First-principles data

* a-Si3N4 with 4.3 NH2/nm² and 4.3 NH/nm², reaction [C2F3O2]* + HfCl4 → Cl* + [C2F3O2]HfCl3 at a full inhibitor layer of CF3COOH (bound by CF3COOH + NH2* → C2O2F3* + NH3; 3.4 per nm²), less one molecule per cell,, surface cell area 1.16 nm², p = 10 Pa: transition-state theory on HSE06-D3(BJ)//r2SCAN+rVV10 (remark: not checked against measurements; its edge-sharing tetrahedra may be unusually reactive; one patch of a glass that a learned potential made; the slab has a lower form; with estimated vibrations) log10 of net reaction events per site per second at 150 °C, disregarding competing reactions -12.1, log10 of net reaction events per site per second at 250 °C, disregarding competing reactions -10.0, log10 of net reaction events per site per second at 350 °C, disregarding competing reactions -8.6